DFT results

formula  space group  system  functional  density of broken bonds [per nm²]  longitudinal elastic stiffness along the plane's normal [GPa]
SrO  Fm-3m  mode I cleavage on (100), interlayer spacing 2.58 Å at the cut, mixed Sr/O termination on both faces  DFT-r2SCAN  15.0  183
AlSb  F-43m  mode I cleavage on (111), split across an interplanar gap of 2.67 Å, exposing aluminum on one face and antimony on the opposite face  DFT-r2SCAN  6.1  111
AuSn  P63/mmc  mode I cleavage on (10-10), NiAs-type, cut at an interlayer spacing of 1.26 Å, symmetric Sn termination  DFT-r2SCAN  16.4  108
InP  P63mc  mode I cleavage on (10-10), wurtzite phase, interplanar distance 2.41 Å at the cut, each surface terminated by In and P  DFT-r2SCAN  7.0  117
MgAl2O4  Fd-3m  mode I cleavage on (100), spinel structure, cut between atomic planes 0.90 Å apart, O outermost on one side and Mg on the other  DFT-r2SCAN  18.4  288